Calculated properties

clean Y$_2$O$_3$(111) (bixbyite, space group Ia-3), reacted HCOOH (split into CHO2 (on Y) and H (on O)), coverage 0.52 per nm² | r2SCAN on r2SCAN+rVV10 geometries (remark: other products may be lower) | shift of the vacuum level by the adsorbate (relative to the adsorbate-free surface): -0.16 eV
Hf(NEtMe)4 adsorbed on hydroxylated monoclinic HfO2(-111), with 2.3 terminal OH, 2.3 bridging OH and 2.3 H2O per nm², coverage 0.76 per nm², intact | rev-vdW-DF2//r2SCAN+rVV10 (remark: not checked against measurements; at best metastable, as a reacted form is lower in r2SCAN+rVV10; a bond of the surface opens) | adsorption energy (negative if bound): -0.88 eV